formula, space group, system, method, remark, result
α-cristobalite SiO2(101) with 4.9 single silanols per nm², -, "band of the O-H stretch of weakly hydrogen-bonded OH bonded to Si (the higher in wavenumber of 2 such; 2 modes per cell) at the reacting site before the step O-SiMe3* + SiCl4 → O-SiCl3* + SiMe3Cl (earlier: SiMe3(NMe2) binds at O-H and loses NMe2 as HNMe2), 1.6 nm² cell", GGA-PBEsol, such values missed their lab check in r2SCAN+rVV10, intensity-weighted average harmonic wavenumber 3574 cm-1
clean monoclinic HfO2(-111) surface, -, "band of the torsion of CH3 bonded to N (mixed with the skeletal bend at Si bonded to two C, N and O; rock of CH3 bonded to Si; the highest in wavenumber of 3 such; one mode per cell) at the reacting site after the step SiMe2(NMe2)2 → SiMe2(NMe2)* + NMe2*, 1.3 nm² supercell", rev-vdW-DF2, such values missed their lab check in r2SCAN+rVV10; the product may have lower forms, harmonic vibrational frequency 379 cm-1
zinc-blende GaAs, F-43m, "Ga on As's site next to N on As's site, charge -2, Cs symmetry, local vibrational mode: the 3rd highest of 3", r²SCAN, -, harmonic frequency 410 cm-1; harmonic frequency calculated in the 64-atom host supercell with one k-point 412 cm-1; harmonic LVM frequency (defect nitrogen as ¹⁵N instead of ¹⁴N) 397 cm-1
OH-terminated amorphous InGaZnO4 (6.9 OH nm⁻²), -, "band of the bend of OH bonded to Ga and In (mixed with the C-C stretch of CH3 bonded to C; the higher in wavenumber of 2 such; 2 modes per cell) at the reacting site after the step O-H* + Si(OEt)4 → O-Si(OEt)3* + EtOH, 1.2 nm² supercell", GGA-PBEsol, "such values missed their lab check in r2SCAN+rVV10; one small patch, and a learned potential made the glass; the product may have lower forms", intensity-weighted average harmonic wavenumber 930 cm-1